Calculated properties

compound & symmetry & case & theory & remark & result \\
\hline
YbAg2Si2 & I4/mmm & - & HSE06 hybrid DFT & - & density of states within about 0.4 eV of the Fermi level 0.275 states/eV per atom \\
YRuIrSi$_{2}$ & I$\bar{4}$m2 & neutral V$_{\mathrm{Y}}$, 25-atom cell & r2SCAN+D3(BJ) & - & density of states within about 0.4 eV of the Fermi level 0.375 states/eV per atom \\
orthorhombic Fe2UB6 & Immm & - & HSE06 hybrid DFT & - & density of states within about 0.4 eV of the Fermi level 0.284 states/eV per atom; spin polarisation near the Fermi level 40.89 %; largest spin moment on one atom 1.647 μB \\
rhodplumsite (Rh$_{3}$Pb$_{2}$S$_{2}$) & - & Sb$_{\mathrm{Pb}}$ (6-fold site), 1 in 8 & SCAN & doubtful: the average over energy may be far from the value at the Fermi level itself, and can even change the other way & density of states within about 0.4 eV of the Fermi level 0.516 states/eV per atom \\